Relaxed structures from a DFT study of Ta on Si's site at the perfect screw dislocation in Si (Fd-3m)

They can include metastable forms and reference structures, such as a clean host or a free molecule. Learned potentials proposed many of the starting structures, and made any amorphous part.

The defect in the dipole's cell (Si575Ta, net moment 1 μB), relaxed in r2SCAN:
576
Lattice="20.3435 -18.8596 1.9249 19.8426 18.8596 -1.9245 0 0 15.3992" pbc="T T T"
Si 28.893 9.82 -0.946
Si 13.283 8.967 -0.702
Si 26.663 9.067 -0.733
Si 13.28 6.61 -0.635
Si 15.502 9.774 -0.559
Si 24.41 13.01 -0.569
Si 17.767 5.875 -0.468
Si 24.451 5.919 -0.54
Si 19.986 6.681 -0.458
Si 19.975 9.038 -0.495
Si 22.197 9.843 -0.536
Si 15.498 12.134 -0.523
Si 22.187 12.202 -0.479
Si 17.717 12.934 -0.44
Si 17.796 3.52 -0.331
Si 17.69 15.29 -0.302
Si 19.902 16.105 -0.28
Si 13.571 -0.451 0.045
Si 15.737 0.363 -0.038
Si 39.035 0.389 0.027
Si 19.83 18.456 -0.024
Si 5.585 0.441 0.089
Si 29.071 0.378 0.242
Si 32.25 0.518 0.342
Si 24.663 -3.503 0.371
Si 13.505 -2.809 0.358
Si 5.481 2.785 0.365
Si 26.889 -2.696 0.503
Si 34.543 3.54 0.462
Si 11.319 -3.697 0.648
Si 7.715 3.506 0.61
Si 11.307 -6.016 0.726
Si 32.311 2.835 0.689
Si 7.71 5.881 0.701
Si 29.151 -6.667 0.821
Si 30.022 6.68 0.867
Si 30.023 9.038 0.933
Si 9.926 6.65 1.043
Si 9.928 9.013 0.959
Si 9.055 -6.681 1.052
Si 31.368 -5.893 1.174
Si 27.785 3.632 1.201
Si 27.781 5.966 1.15
Si 12.164 9.758 1.181
Si 25.548 9.85 1.236
Si 31.354 -3.513 1.259
Si 12.205 2.676 1.345
Si 14.412 5.84 1.334
Si 25.544 12.215 1.304
Si 6.757 -2.663 1.386
Si 16.634 6.644 1.431
Si 23.331 6.704 1.394
Si 16.626 9.002 1.382
Si 23.322 9.062 1.37
Si 18.847 9.805 1.429
Si 14.379 12.921 1.39
Si 4.538 -3.487 1.509
Si 33.578 -2.766 1.525
Si 25.591 2.778 1.504
Si 14.427 3.483 1.482
Si 21.11 5.902 1.472
Si 18.836 12.161 1.478
Si 21.053 12.967 1.47
Si 10.282 -0.547 1.606
Si 18.922 2.734 1.625
Si 21.135 3.545 1.597
Si 21.02 15.322 1.616
Si 25.581 0.417 1.774
Si 16.788 -0.43 1.943
Si 23.394 -0.381 1.879
Si 2.181 0.415 1.92
Si 12.404 0.354 1.88
Si 18.997 0.384 1.884
Si 33.584 -0.425 1.962
Si 6.666 -0.34 2.036
Si 35.774 0.39 1.997
Si 19.147 -16.119 2.204
Si 21.361 -15.306 2.215
Si 21.292 -3.534 2.193
Si 16.836 -2.782 2.178
Si 23.506 -2.722 2.23
Si 21.345 -12.95 2.341
Si 19.099 -6.689 2.336
Si 21.317 -5.887 2.34
Si 14.623 -3.584 2.288
Si 35.675 2.734 2.318
Si 4.355 3.572 2.291
Si 16.897 -12.192 2.394
Si 23.565 -12.149 2.41
Si 16.887 -9.839 2.434
Si 23.568 -9.79 2.437
Si 19.108 -9.044 2.385
Si 14.635 -5.938 2.423
Si 14.676 -12.971 2.498
Si 25.797 -6.628 2.5
Si 10.152 -2.77 2.516
Si 12.416 -9.082 2.636
Si 25.788 -8.984 2.57
Si 12.418 -6.734 2.637
Si 28.055 -3.497 2.551
Si 28.035 -5.864 2.686
Si 8.81 2.865 2.657
Si 31.142 3.587 2.669
Si 28.863 0.558 2.787
Si 31.149 5.928 2.755
Si 8.703 0.56 2.936
Si 28.894 9.837 2.911
Si 7.933 -5.862 3.043
Si 11.059 5.844 3.036
Si 32.512 -6.75 3.095
Si 28.911 2.867 3.075
Si 26.669 6.708 3.131
Si 26.666 9.068 3.134
Si 7.942 -3.494 3.162
Si 30.26 -2.765 3.205
Si 11.06 3.479 3.178
Si 13.287 6.623 3.219
Si 13.283 8.982 3.15
Si 24.446 5.926 3.313
Si 15.505 9.779 3.292
Si 22.194 9.836 3.31
Si 15.497 12.138 3.326
Si 24.406 12.999 3.269
Si 34.707 -3.578 3.442
Si 24.466 3.57 3.425
Si 17.761 5.866 3.377
Si 19.981 6.675 3.387
Si 19.972 9.032 3.352
Si 22.185 12.194 3.367
Si 17.716 12.938 3.414
Si 3.387 -2.719 3.493
Si 15.567 2.698 3.466
Si 22.254 2.766 3.54
Si 17.785 3.51 3.512
Si 36.922 -2.781 3.568
Si 17.688 15.294 3.555
Si 19.899 16.106 3.58
Si 26.809 -0.335 3.679
Si 3.227 -0.379 3.837
Si 20.116 -0.401 3.831
Si 15.61 0.356 3.819
Si 22.311 0.414 3.784
Si 13.383 -0.457 3.927
Si 36.907 -0.43 3.859
Si 5.395 0.434 3.908
Si 39.1 0.389 3.88
Si 19.832 18.454 3.873
Si 32.522 0.379 3.953
Si 22.487 -16.095 4.114
Si 17.958 -3.563 4.117
Si 20.169 -2.751 4.086
Si 30.405 -0.548 4.145
Si 18.045 -15.328 4.171
Si 24.647 -3.484 4.218
Si 13.492 -2.8 4.207
Si 5.466 2.792 4.217
Si 18.017 -12.973 4.297
Si 24.685 -12.934 4.337
Si 20.236 -12.172 4.279
Si 20.228 -9.815 4.312
Si 22.45 -9.013 4.348
Si 15.762 -6.713 4.336
Si 22.445 -6.654 4.29
Si 17.98 -5.916 4.254
Si 26.868 -2.664 4.325
Si 34.528 3.507 4.297
Si 15.766 -9.067 4.376
Si 24.668 -5.847 4.379
Si 13.547 -12.207 4.469
Si 26.909 -12.154 4.503
Si 13.546 -9.861 4.52
Si 26.911 -9.799 4.511
Si 11.258 -3.521 4.462
Si 32.307 2.707 4.45
Si 7.653 3.68 4.496
Si 11.266 -5.894 4.562
Si 7.667 5.998 4.566
Si 29.15 -6.693 4.675
Si 30.011 6.697 4.73
Si 29.142 -9.051 4.754
Si 9.929 9.013 4.809
Si 30.017 9.05 4.79
Si 9.05 -6.661 4.91
Si 9.921 6.657 4.888
Si 31.402 -6.028 5.004
Si 27.796 5.909 5.023
Si 12.164 9.751 5.05
Si 31.413 -3.706 5.066
Si 27.796 3.542 5.091
Si 25.534 9.869 5.082
Si 6.765 -2.695 5.208
Si 12.215 2.647 5.223
Si 14.411 5.829 5.187
Si 23.321 6.707 5.244
Si 16.629 8.993 5.229
Si 23.315 9.064 5.22
Si 25.531 12.224 5.156
Si 4.544 -3.503 5.348
Si 14.436 3.467 5.34
Si 21.102 5.905 5.321
Si 16.636 6.635 5.281
Si 18.85 9.802 5.279
Si 18.841 12.161 5.328
Si 14.38 12.904 5.25
Si 21.061 12.969 5.32
Si 33.592 -2.81 5.382
Si 25.577 2.788 5.357
Si 21.126 3.55 5.444
Si 8.681 0.529 5.459
Si 18.913 2.737 5.47
Si 21.031 15.326 5.466
Si 25.672 0.438 5.599
Si 6.559 -0.373 5.744
Si 16.787 -0.431 5.745
Si 23.453 -0.373 5.722
Si 18.979 0.385 5.707
Si 33.661 -0.458 5.778
Si 2.193 0.412 5.832
Si 35.824 0.364 5.827
Si 12.302 0.323 5.875
Si 21.29 -3.529 6.045
Si 16.83 -2.781 6.019
Si 19.171 -16.12 6.056
Si 21.38 -15.312 6.066
Si 14.619 -3.587 6.134
Si 23.503 -2.715 6.084
Si 35.675 2.707 6.149
Si 21.356 -12.956 6.192
Si 16.89 -12.201 6.245
Si 19.104 -9.045 6.238
Si 19.097 -6.69 6.19
Si 21.316 -5.885 6.192
Si 4.354 3.569 6.15
Si 23.574 -12.156 6.262
Si 16.883 -9.845 6.287
Si 23.567 -9.8 6.287
Si 25.786 -6.659 6.342
Si 14.635 -5.939 6.265
Si 14.668 -12.996 6.353
Si 25.793 -9.021 6.413
Si 12.411 -6.717 6.442
Si 28.003 -3.514 6.366
Si 8.817 2.752 6.364
Si 12.409 -9.071 6.463
Si 28.01 -5.88 6.525
Si 10.162 -2.88 6.51
Si 31.123 3.496 6.473
Si 30.351 -0.587 6.646
Si 31.137 5.866 6.579
Si 10.266 -0.575 6.783
Si 28.888 9.833 6.765
Si 7.917 -5.859 6.903
Si 30.246 -2.899 6.895
Si 11.042 5.839 6.88
Si 32.512 -6.763 6.976
Si 7.913 -3.494 7.041
Si 28.893 2.794 7.022
Si 11.028 3.473 7.001
Si 26.65 6.738 6.952
Si 13.282 8.961 7.004
Si 26.655 9.084 6.968
Si 13.279 6.605 7.069
Si 15.506 9.759 7.14
Si 24.412 13.004 7.131
Si 17.769 5.874 7.232
Si 24.44 5.93 7.16
Si 19.988 6.679 7.243
Si 19.976 9.036 7.205
Si 22.198 9.84 7.165
Si 15.505 12.113 7.173
Si 22.188 12.199 7.222
Si 34.705 -3.599 7.302
Si 3.405 -2.722 7.338
Si 15.587 2.705 7.327
Si 24.453 3.574 7.279
Si 17.717 12.931 7.264
Si 36.911 -2.787 7.429
Si 22.241 2.768 7.387
Si 17.799 3.52 7.37
Si 17.688 15.288 7.406
Si 19.898 16.103 7.427
Si 26.62 -0.383 7.636
Si 32.358 0.311 7.63
Si 22.285 0.414 7.605
Si 3.354 -0.38 7.709
Si 13.576 -0.449 7.746
Si 20.081 -0.401 7.666
Si 36.85 -0.441 7.742
Si 15.744 0.364 7.663
Si 39.041 0.382 7.749
Si 19.806 18.452 7.705
Si 5.582 0.438 7.797
Si 28.72 0.568 7.844
Si 20.158 -2.751 7.935
Si 22.485 -16.094 7.981
Si 18.041 -15.336 8.013
Si 17.947 -3.561 7.966
Si 18.015 -12.982 8.142
Si 20.233 -12.179 8.124
Si 22.436 -6.666 8.14
Si 17.97 -5.917 8.104
Si 24.631 -3.511 8.065
Si 13.507 -2.807 8.06
Si 5.479 2.782 8.069
Si 34.514 3.472 8.123
Si 24.687 -12.935 8.199
Si 20.224 -9.824 8.16
Si 15.755 -9.074 8.226
Si 22.444 -9.022 8.196
Si 15.75 -6.718 8.188
Si 24.657 -5.869 8.225
Si 26.846 -2.704 8.185
Si 13.526 -12.217 8.312
Si 11.32 -3.694 8.349
Si 32.295 2.645 8.253
Si 7.713 3.503 8.312
Si 26.902 -12.139 8.403
Si 13.526 -9.853 8.364
Si 26.904 -9.79 8.389
Si 11.307 -6.011 8.428
Si 7.707 5.877 8.402
Si 29.137 -6.694 8.516
Si 29.14 -9.053 8.604
Si 30.018 6.674 8.568
Si 30.024 9.035 8.636
Si 9.924 6.643 8.744
Si 9.922 9.005 8.66
Si 9.054 -6.671 8.758
Si 31.364 -5.964 8.846
Si 31.355 -3.614 8.893
Si 27.751 3.699 8.916
Si 27.762 6.015 8.861
Si 12.155 9.755 8.887
Si 25.548 9.849 8.946
Si 12.205 2.677 9.046
Si 14.412 5.842 9.04
Si 25.545 12.214 9.009
Si 6.758 -2.664 9.087
Si 16.636 6.641 9.133
Si 23.331 6.705 9.102
Si 16.627 8.998 9.086
Si 23.321 9.062 9.074
Si 18.848 9.802 9.131
Si 14.377 12.88 9.084
Si 4.54 -3.491 9.21
Si 33.56 -2.834 9.228
Si 25.57 2.795 9.204
Si 14.428 3.484 9.186
Si 21.111 5.901 9.177
Si 18.837 12.158 9.18
Si 21.054 12.965 9.171
Si 10.285 -0.545 9.306
Si 18.925 2.735 9.33
Si 21.138 3.545 9.306
Si 21.021 15.319 9.318
Si 25.484 0.434 9.488
Si 33.419 -0.494 9.578
Si 16.792 -0.429 9.649
Si 23.325 -0.383 9.587
Si 2.164 0.411 9.638
Si 12.408 0.355 9.581
Si 19.001 0.385 9.595
Si 6.67 -0.341 9.739
Si 35.646 0.344 9.672
Si 19.149 -16.125 9.91
Si 21.361 -15.311 9.92
Si 21.28 -3.54 9.894
Si 16.838 -2.782 9.881
Si 23.489 -2.724 9.93
Si 21.343 -12.956 10.044
Si 19.091 -6.7 10.036
Si 21.309 -5.895 10.041
Si 14.624 -3.584 9.99
Si 35.633 2.695 10.002
Si 4.35 3.569 9.995
Si 16.879 -12.219 10.089
Si 23.561 -12.156 10.112
Si 16.876 -9.86 10.133
Si 23.56 -9.799 10.138
Si 19.098 -9.057 10.085
Si 14.635 -5.939 10.124
Si 14.655 -13.022 10.186
Si 25.779 -6.647 10.197
Si 28.001 -3.535 10.215
Si 10.153 -2.767 10.217
Si 12.415 -9.082 10.336
Si 25.779 -8.998 10.269
Si 12.419 -6.734 10.338
Si 28.739 0.605 10.278
Si 31.158 3.478 10.297
Si 28.012 -5.893 10.376
Si 8.81 2.866 10.357
Si 31.157 5.848 10.42
Si 8.706 0.561 10.636
Si 28.895 9.833 10.613
Si 7.932 -5.859 10.748
Si 28.907 2.871 10.749
Si 11.059 5.845 10.738
Si 32.496 -6.753 10.803
Si 30.22 -2.861 10.776
Si 26.668 9.069 10.849
Si 7.944 -3.491 10.864
Si 11.061 3.48 10.879
Si 13.284 6.631 10.924
Si 26.674 6.709 10.858
Si 13.277 8.993 10.859
Si 24.45 5.926 11.023
Si 15.504 9.775 10.995
Si 22.194 9.835 11.014
Si 15.495 12.132 11.03
Si 24.407 12.998 10.972
Si 34.706 -3.633 11.128
Si 24.476 3.57 11.143
Si 17.761 5.867 11.081
Si 19.982 6.674 11.091
Si 19.973 9.031 11.054
Si 22.186 12.193 11.069
Si 17.713 12.937 11.112
Si 3.388 -2.721 11.193
Si 15.569 2.697 11.168
Si 17.787 3.511 11.217
Si 36.899 -2.789 11.272
Si 26.778 -0.335 11.336
Si 22.263 2.765 11.252
Si 17.682 15.294 11.253
Si 19.894 16.106 11.277
Si 30.179 -0.647 11.505
Si 3.231 -0.381 11.539
Si 15.613 0.356 11.523
Si 22.317 0.415 11.52
Si 13.385 -0.457 11.629
Si 20.121 -0.4 11.551
Si 36.771 -0.44 11.576
Si 32.376 0.321 11.629
Si 5.398 0.435 11.609
Si 39.006 0.375 11.591
Si 19.812 18.456 11.555
Si 22.48 -16.099 11.821
Si 17.959 -3.567 11.82
Si 20.172 -2.753 11.793
Si 18.012 -15.352 11.866
Si 24.646 -3.486 11.911
Si 13.493 -2.8 11.908
Si 5.468 2.793 11.918
Si 17.999 -12.993 11.994
Si 24.682 -12.937 12.04
Si 20.221 -12.184 11.978
Si 20.22 -9.825 12.012
Si 22.443 -9.02 12.048
Si 15.759 -6.722 12.036
Si 22.441 -6.659 11.99
Si 17.978 -5.922 11.955
Si 26.866 -2.661 12.004
Si 34.496 3.479 11.986
Si 15.759 -9.08 12.074
Si 24.664 -5.851 12.078
Si 13.538 -12.235 12.155
Si 26.907 -12.157 12.205
Si 13.541 -9.882 12.214
Si 26.907 -9.803 12.211
Si 11.259 -3.521 12.162
Si 32.274 2.666 12.156
Si 7.655 3.683 12.197
Si 11.267 -5.894 12.262
Si 7.669 6.002 12.267
Si 29.138 -6.697 12.373
Si 30.029 6.657 12.408
Si 29.138 -9.054 12.453
Si 9.929 9.022 12.511
Si 30.023 9.021 12.476
Si 9.051 -6.663 12.611
Si 9.922 6.665 12.589
Si 31.377 -6.002 12.706
Si 31.339 -3.663 12.749
Si 27.822 5.864 12.732
Si 27.848 3.479 12.821
Si 12.156 9.782 12.754
Si 25.535 9.869 12.791
Si 6.767 -2.694 12.908
Si 12.214 2.647 12.923
Si 14.411 5.829 12.886
Si 16.627 8.997 12.934
Si 23.317 9.063 12.923
Si 25.531 12.224 12.86
Si 14.374 12.918 12.947
Si 4.546 -3.505 13.048
Si 33.56 -2.878 13.04
Si 14.435 3.467 13.039
Si 21.104 5.904 13.024
Si 16.634 6.638 12.983
Si 23.323 6.705 12.95
Si 18.849 9.803 12.979
Si 18.84 12.161 13.025
Si 21.06 12.97 13.018
Si 25.611 2.773 13.065
Si 8.685 0.531 13.157
Si 18.917 2.736 13.174
Si 21.13 3.549 13.15
Si 21.032 15.327 13.161
Si 25.764 0.429 13.333
Si 6.565 -0.371 13.442
Si 23.517 -0.372 13.443
Si 18.981 0.384 13.419
Si 33.477 -0.563 13.505
Si 16.788 -0.434 13.451
Si 2.18 0.413 13.521
Si 12.3 0.323 13.574
Si 35.657 0.356 13.578
Si 21.304 -3.528 13.749
Si 16.831 -2.783 13.72
Si 19.137 -16.131 13.757
Si 21.356 -15.322 13.767
Si 14.619 -3.59 13.834
Si 23.524 -2.716 13.791
Si 4.352 3.573 13.847
Si 21.345 -12.964 13.891
Si 16.875 -12.215 13.942
Si 19.1 -9.051 13.937
Si 19.098 -6.693 13.89
Si 21.319 -5.885 13.893
Si 35.62 2.712 13.867
Si 14.651 -13.017 14.046
Si 23.566 -12.16 13.961
Si 16.877 -9.855 13.985
Si 23.564 -9.803 13.987
Si 25.786 -6.658 14.042
Si 14.635 -5.943 13.964
Ta 30.899 -0.543 13.964
Si 25.791 -9.021 14.113
Si 12.41 -6.725 14.139
Si 27.999 -3.51 14.052
Si 8.819 2.753 14.063
Si 12.41 -9.081 14.156
Si 28.01 -5.875 14.225
Si 10.162 -2.88 14.209
Si 31.154 3.5 14.205
Si 31.15 5.868 14.279
Si 10.265 -0.575 14.483
Si 7.917 -5.859 14.602
Si 30.21 -2.843 14.646
Si 11.043 5.843 14.579
Si 32.494 -6.72 14.688
Si 7.913 -3.494 14.74
Si 28.981 2.669 14.74
Si 11.03 3.476 14.7
Si 26.667 6.714 14.651
Si 34.689 -3.583 14.998
Si 3.406 -2.72 15.034
Si 15.585 2.703 15.024
Si 24.471 3.562 14.979
Si 36.903 -2.783 15.122
Si 22.256 2.763 15.087
Si 22.319 0.41 15.31
Si 3.359 -0.377 15.393
Si 20.104 -0.401 15.369
Si 26.834 -0.369 15.363
Si 36.839 -0.434 15.424
Si 20.166 -2.751 15.635
Si 22.481 -16.093 15.675
Si 18.008 -15.351 15.716
Si 17.952 -3.559 15.665
Si 18 -12.99 15.842
Si 20.223 -12.185 15.822
Si 22.444 -6.663 15.84
Si 17.973 -5.915 15.803
Si 24.688 -12.931 15.897
Si 20.222 -9.826 15.859
Si 15.758 -9.071 15.924
Si 22.445 -9.021 15.895
Si 15.752 -6.716 15.886
Si 24.668 -5.862 15.927
Si 13.534 -12.213 16.011
Si 26.905 -12.13 16.102
Si 13.53 -9.851 16.061
Si 26.911 -9.778 16.089
Si 29.148 -9.032 16.306
